crystal	symmetry	case	theory	lattice constant a [Å]	lattice constant b [Å]	lattice constant c [Å]	mean distance from the doped site to its 4 nearest neighbours [Å]	change in volume per atom [%]
W₂P₃	C2/m	Se at the P position (site 1 of 3), substitution level 1/18	r2SCAN	12.83	3.227	9.274	2.500	1.253